{"compound": "TiSnO4", "space_group": "I-4m2, tetragonal", "method": "SCAN+rVV10", "alloy formation enthalpy from the I41/amd parent compounds TiO2 and SnO2 [meV/atom]": 37.77}